DFT results

Compound; Case; Theory; Remark; Segregation energy from a substitutional site in bulk CoSi (negative if bound) [eV]
S replacing Co at the coincidence-site interface joining the (001) face of B20 CoSi to the (0001) face of Ru; Co-site substitution 0.4 Å from the interfacial plane, one impurity atom per 0.96 nm², supercell of 5:15 surface unit cells, 11.6° in-plane rotation, 2.5% and -1.4% strain applied to Ru; r2SCAN; "not checked against measurements; an idealized interface, with no sites tried inside the Ru; r2SCAN probably overstates its magnetism; the host has moments that may be an artifact; the interface was relaxed in a higher electronic state; the solute relaxes over 1 Å off that site"; -3.53